DFT results

formula  symmetry  system  method  remark  result
an isolated pair of neutral Ge and Mo atoms  -  lowest electronic state found, the interaction energy over the bare nuclei's repulsion  scalar-relativistic r2SCAN  not checked against measurements  screening function (1.3 Å apart) 0.00274; screening function (1.4 Å apart) 0.00184; screening function (1.5 Å apart) 0.00120; screening function (1.6 Å apart) 0.000736; screening function (1.8 Å apart) 0.000176; screening function (2 Å apart) -8.85e-05
clean Mo(110)  -  F atom (in F4Mo; bonded to Mo, and to Mo of the surface; one of 3 alike) of reacted MoF6 (split into F4Mo (on Mo) and 2 × F (on Mo)), θ = 0.89 nm⁻²  r2SCAN ΔSCF on r2SCAN+rVV10 geometries  its lab check passed, but had no case like this; other products may be lower  core-level F 1s binding energy (from the Fermi level, calibrated to one measured line) 684.45 eV
gaseous CF2CFCF  -  -  ωB97M-V//ωB97X-D3(BJ)  not checked against measurements  adiabatic ionization energy 9.08 eV
diamond cubic silicon  Fd-3m  interstitial Zn atom  DD-RSH-CAM  a lower state may be missing; a further charge may be stable; this method missed its lab check  highest stable charge 2 e; lowest stable charge 0.00 e
gaseous GeMe3(NHMe)  -  name: trimethyl(methylamino)germane  binary-encounter-Bethe (BEB) theory on Hartree-Fock orbitals with an ωB97M-V threshold  not checked against measurements  total electron-impact ionization cross section at 70 eV 17.5 Å²; total electron-impact ionization cross section at 100 eV 16.9 Å²; total electron-impact ionization cross section at 200 eV 13.2 Å²; total electron-impact ionization cross section at 500 eV 7.66 Å²; total electron-impact ionization cross section at 1000 eV 4.62 Å²
amorphous form of InGaZnO4  -  Zn atom (neighbours O at 1.98, 2.12, 2.14 and 2.20 Å; H at 1.64 Å; nearest metal Zn at 2.69 Å; 1.64 Å from the defect) at an O vacancy holding one H (charge -1; as H on metal; the missing O was bonded to 1 In, 1 Ga and 2 Zn; nearest metals Zn at 1.9 Å, Zn at 2.1 Å, In at 2.7 Å, Ga at 2.7 Å and Zn at 3.1 Å)  HSE06 ΔSCF on r2SCAN geometries  not checked against measurements; a learned potential made the glass; metals trap two of the electrons, and in HSE06 such forms are almost never as stable as charge +1; without the cell's charged background, about 0.2 eV higher per unit of positive charge  core-level Zn 2p binding-energy shift (relative to its element's mean in the defect-free film) -0.01 eV
gas-phase dissociative electron attachment e⁻ + Ir(C5Me5) → Ir⁻ + C5Me5  -  -  B2GP-PLYP-D3(BJ)//ωB97X-D3(BJ)  not checked against measurements; a ground state's spin is unsure  thermochemical threshold energy at 0 K 1.87 eV
tetragonal P42/nmc Hf0.25Zr0.75O2 with Ge substituting 3.12% of the cations  -  zero external stress, random alloy modelled by one Zr24Hf7GeO64 SQS  LDA  not checked against measurements  mean optical permittivity 5.48
Mn substituting for Ni at the Σ3 (112)[1-10] symmetric tilt grain boundary in CsCl-type NiAl  -  1.24 solute atoms per nm²  r²SCAN  not checked against measurements  segregation energy from the same sort of site in bulk NiAl (negative if bound) (most stable site) -0.33 eV
F⁻-induced Si–Si bond scission in the silicon model cluster Si(OH)3–SiH2OH in water  -  plus 3 explicit H2O, etchant conc. 1 M, proceeding associatively  PBE0-D3(BJ)/SMD//B3LYP-D4  this method missed its lab check; a lower path may exist  Gibbs energy barrier at 25 °C (largest rise from the reactants or any minimum reached first) 61.7 kJ/mol; log10 of the Eyring rate per bond in s⁻¹ (25 °C, 1 mol/L of etchant) 2.0
polar orthorhombic (Pca21) HfO2  -  (111) film at +3% biaxial strain  GGA-PBEsol  not checked against measurements  lattice constant a 5.303 Å; lattice constant b 5.082 Å; lattice constant c 5.088 Å
180° DW on (10-10) in wurtzite-type Al0.917Mg0.056Ta0.028N  -  inversion boundary IDB* with zigzag structure, one sample of random alloy disorder on 216 sites  r2SCAN+rVV10  -  lattice constant a (of a single domain) 3.129 Å; lattice constant c (of a single domain) 4.991 Å
zinc blende ZnO doped with 41.7% Be on the cation sites  -  zero external stress, random alloy modelled by one Zn28Be20O48 SQS  r2SCAN+rVV10  -  effective coordination number of Zn 4.0; mean bond length of Zn 1.949 Å; effective coordination number of Be 4.0; mean bond length of Be 1.681 Å; effective coordination number of O 3.3; mean bond length of O 1.780 Å
the reaction CoH(PF3)* → Co(PF3)* + H* on Si-terminated CoSi2(111)  -  -  optB88-vdW//rev-vdW-DF2  the same calculation in rev-vdW-DF2 missed its lab check  activation barrier from the adsorbed reactant 0.14 eV
gaseous AlMe2(O2CH)  -  name: (formato)dimethylaluminium  PBE0-D3(BJ)//ωB97X-D3(BJ)  not checked against measurements; the ion is at best metastable  adiabatic electron affinity -0.11 eV; anion vertical detachment energy 1.41 eV
SiO2 on Si(001), model 2  -  Si dangling bond (backed by three Si, a model of the Pb1 centre) near the interface, 1.1 Å into the Si from interface 2, total charge +1, reaction: Si-H + H in a bond of the channel → bare Si + H2  HSE06  one path at one site in one model; an end point may not be fully relaxed; this method missed its lab check  forward barrier 0.88 eV; reverse barrier 0.42 eV; reaction energy (final less initial state) 0.46 eV